{"formula": "amorphous HfO₂ with 6.7×10¹⁴ OH/cm²", "case": "reaction O-H* + Hf(NMe2)4 → O-Hf(NMe2)3* + HNMe2 (Hf(NMe2)4 = tetrakis(dimethylamido)hafnium) at a full inhibitor layer of octylphosphonic acid (bound by OctPO3H2 + OH* → PC8H17O3* + H* + H2O; 5.0 per nm²), lateral cell area 1.19 nm², under 10 Pa of gas", "xc": "transition-state theory on r2SCAN+rVV10", "remark": "not checked against measurements; from a constrained structure, not a true saddle; one patch of a glass that a learned potential made; the reference layer relaxed to a lower form; with estimated vibrations", "log10 of the prefactor of the reaction from the adsorbed state in s⁻¹ at 250 °C": 9.9, "log10 k_fwd (k_fwd in s⁻¹, adsorbed reactant) at 250 °C": -138.7}